Calculated properties

B2 RuV [Pm-3m, No. 221], under uniaxial strain of +1.5% in the [111] direction
functional: OFR2
electronic density of states near the Fermi level (within about 0.2 eV): 1.618 states/eV per atom
Fermi-surface average of vF: 2.987 10⁵ m/s
total energy per atom referenced to zero strain: 2.483 meV/atom
uniaxial stress (+ tensile, − compressive): 3.981 GPa

AlHfSi [P3212, No. 153]
functional: N12
electronic density of states near the Fermi level (within about 0.2 eV): 0.760 states/eV per atom

Ti3Mo3Si4 [Amm2]
functional: HISS
electronic density of states near the Fermi level (within about 0.2 eV): 0.461 states/eV per atom

AgNiTi2 [P4/mmm, No. 123]
functional: WC
electronic density of states near the Fermi level (within about 0.2 eV): 1.242 states/eV per atom
Fermi-surface average of vF: 2.802 10⁵ m/s